{"formula": "TiCu3", "sg": "Pm-3m", "case": "on the lattice of TiPd3", "xc": "r²SCAN", "magnetic moment per atom [Bohr magnetons per atom]": 0.5}
{"formula": "orthorhombic Al2BAs3", "sg": "Imm2, #44", "xc": "HSE", "computed minimum vertical band gap [eV]": 1.750}